First-principles data

Calculations on α-cristobalite SiO2(101), θ(F) = 4.9 nm⁻² (1.63 nm² surface cell) with HSE06-D3(BJ)//r²SCAN+rVV10 yield a highest occupied level of the slab (relative to vacuum) of -10.29 eV and a lowest unoccupied level of the slab (relative to vacuum) of -2.06 eV.